First-principles data

1. reaction Ru(dmpd)* + H* → Ru* + Hdmpd* on Ru(10-11), Hdmpd: 2,4-dimethyl-1,3-pentadiene, dmpd: 2,4-dimethylpentadienyl: r2SCAN+rVV10//rev-vdW-DF2 (remark: this method puts whole depositions too far uphill) reaction energy at infinite separation of the adsorbed species 0.68 eV
2. *MoCl5 + *Al → *MoCl4 + *AlCl on Mo(111): optB88-vdW//rev-vdW-DF2 (remark: this method puts whole depositions too far uphill) reaction energy at infinite separation of the adsorbed species -0.40 eV